DFT results

WPd3Cu2 (P4/mmm, #123) by HISS -> density of states within about 0.4 eV of the Fermi level 0.383 states/eV per atom
Ru2Rh2Co3 (R3m, #160), (11-20) face, t_film = 6.5 Å by DFT (PBEsol) -> net moment 0.86 μB per atom
Ti2TaNbRu2Al10 (I4/mmm, #139) by hybrid DFT (HSE06) -> calculated band gap 0.00 eV
HfNbCSn (P-3m1, #164), neutral Hf vacancy, relative to the pure elements, supercell of 32 atoms by DFT (PBEsol) (remark: doubtful) -> defect formation energy 4.26 eV
CeTeCl, (001) film, ~8 Å thick, outermost Te replaced by Se by PBEsol+SOC -> density of states within about 0.2 eV of the Fermi level 2.651 states/eV per atom, largest spin moment on one atom 0.939 μB, largest orbital moment on one atom, in size 1.021 μB
FeCo4PdPt5Cu (Pm, #6) by hybrid DFT (HSE06) (remark: doubtful: the cell isn't fully relaxed) -> volume 14.1 Å³ per atom
silicon ditelluride (Ibam, #72) by r2SCAN+D3(BJ) -> energy of formation -0.04 eV per atom
TiRh3 (P63/mmc, #194) by hybrid DFT (HSE06) -> calculated band gap 0.00 eV [measured: TiRh3 (Pm-3m): band gap 0 eV (a metal, no gap)]
K4AgAuP2 (C2/m, #12), neutral Au interstitial, supercell of 32 atoms by hybrid DFT (HSE06) -> calculated widest gap near the Fermi level 1.134 eV, calculated gap between filled and empty levels 0.000 eV
La2SbSe (R-3m, #166) by HSEsol -> density of states within about 0.2 eV of the Fermi level 0.351 states/eV per atom, mean Fermi velocity 7.124 10⁵ m/s
InAl6Sb7 (R3m, #160), neutral Sb vacancy (site 1 of 7), supercell of 42 atoms by DFT (PBEsol) (remark: doubtful) -> net spin moment of the cell 0.264 μB, largest spin moment on one atom 0.032 μB
CaMnCl6 (C2, #5) by r2SCAN+rVV10 -> mean electron mass 1.66 electron masses
W2MoSiC4 (P3m1) by r2SCAN+SOC -> density of states within about 0.2 eV of the Fermi level 0.450 states/eV per atom
YNbIr2Sb2 (Pmn21, #31), (110) face, t_film = 8.0 Å by hybrid DFT (HSE06) (remark: doubtful: it includes the strain energy of another functional's geometry) -> surface energy 1.91 J/m²
Nb2WSe2Te4 (P3m1, #156), neutral Nb vacancy (site 2 of 2), relative to the pure elements, supercell of 36 atoms by DFT-LDA (remark: doubtful: it includes the strain energy of another functional's geometry) -> defect formation energy 2.61 eV
NbW (P4/nmm, #129) by DFT (r2SCAN) -> volume 16.8 Å³ per atom
MoPdSe4 (P21/c, #14) by DFT (PBEsol) (remark: doubtful: the cell and its end members may not have kept one structure) -> energy of mixing from PdSe2 and MoSe2 in the Pa-3 structure -93.37 meV/atom
LiSrBi (Pnma, #62), substitutional Na on the Sr site, 1 of 8 replaced by PET-OMat-S+D3(BJ) (machine-learned potential) -> substitution energy 1.26 eV
Fr2PtI6, (111) film, approximately 13 Å thick, indexed in the unit cell of the ordered structure by hybrid DFT (HSE06) -> calculated band gap 1.57 eV
Ni3AgAl4 (R3m), (11-20) surface, 5.4 Å film by EAM (force field) -> surface energy 1.21 J/m²
InAl2P2Sb (P3m1, #156), (11-20) face, t_film = 6.1 Å by r2SCAN+SOC -> surface energy 0.60 J/m²
BaVAs2O8 (C2/m), (100) surface, 12.3 Å film by DFT (r2SCAN) -> mean distance to the nearest neighbour 1.771 Å, distance between the film's outermost nuclei 11.91 Å, shortest distance between two atoms 1.578 Å
TaW5Mo4 (P4/mmm, #123) by rev-vdW-DF2 (remark: doubtful) -> density of states within about 0.2 eV of the Fermi level 0.578 states/eV per atom
Sc2InN3 (Pmmm, #47), neutral In vacancy, supercell of 24 atoms by DFT (PBEsol) (remark: doubtful: the moment doesn't fit the electron count, so bands are partly filled on this k-mesh) -> net spin moment of the cell 2.121 μB, largest spin moment on one atom 0.360 μB